Within r²SCAN+U, CuHoO₃ (Pbcm) (remark: 4f moments left out) is found to have a net spin moment of 0.00 μB/atom. Within vdW-DF-cx, S₈Ta₃Zr (Pmma) is found to have a net spin moment of 0.00 μB/atom.